Computed values

formula, symmetry, case, method, remark, result
Ti5In2Bi, #139, "Ag_In, 1-in-8 replacement", DFT-PBEsol, -, density of states N(E) averaged over approximately EF ± 0.4 eV 1.048 states/eV per atom
PdAu2Sn6(100), #12, slab thickness = 10.1 Å, vdW-DF-cx, doubtful: it includes the strain energy of another functional's geometry, surface energy γ 0.86 J m⁻²
B2 iron monosilicide, -, -, EV93, -, density of states N(E) averaged over approximately EF ± 0.4 eV 0.503 states/eV per atom
Na3H2I, -, "(100) surface slab, thickness: approx. 9 Å, indexing: ordered cell, substitution: Ag for outermost Na", DFT-HSE06, -, CBM depth below vacuum 2.89 eV